{"compound": "trigonal KGaSnSi4P2", "space_group": "P3m1, #156", "method": "r2SCAN+rVV10", "volume [Å³/atom]": 22.8}